Mo$_{3}$GaC$_{2}$ (space group No. 194) by r2SCAN → calculated density 8.504 g/cm³, avg. NN distance r$_{NN}$ 2.225 Å, lattice constant a 3.075 Å, c-axis lattice parameter 18.20 Å, mean first-shell distance at the Mo site 2.144 Å
InSbS$_{2}$ (space group No. 123) by r2SCAN → calculated density 5.367 g/cm³, avg. NN distance r$_{NN}$ 2.800 Å, lattice constant a 4.076 Å, c-axis lattice parameter 5.600 Å, avg. NN distance at the S site (6 neighbors) 2.855 Å
Co$_{2}$RuPd (space group No. 11) by PBEsol → calculated density 10.94 g/cm³, avg. NN distance r$_{NN}$ 2.486 Å, lattice constant a 4.511 Å, b 2.610 Å, c-axis lattice parameter 8.542 Å, lattice angle β of the conventional cell 100.8 °
Eu2Ni3 (space group P-3m1) by PBEsol → calculated density 7.390 g/cm³, avg. NN distance r$_{NN}$ 2.476 Å, lattice constant a 4.003 Å, c-axis lattice parameter 7.773 Å, mean first-shell distance at the Eu site 2.667 Å